We ran HSE06, on r2SCAN's cells on NaMgN in Pbcm and found that its pressure derivative of the HSE06 energy gap is 81.8 meV per GPa.
When AgBr6IrRb2 in #164 is calculated with HSE06, on r2SCAN+rVV10's cells, the pressure derivative of the HSE06 energy gap is -183.4 meV per GPa.